DFT results

WCo2Zn (Fm-3m) | the RPA on formation and cohesion (on r²SCAN's orbitals) | E_coh (RPA): 4.39 eV/atom
Ti4Ge3 (I-43d) | the RPA on formation and cohesion (on r²SCAN's orbitals) | E_coh (RPA): 4.91 eV/atom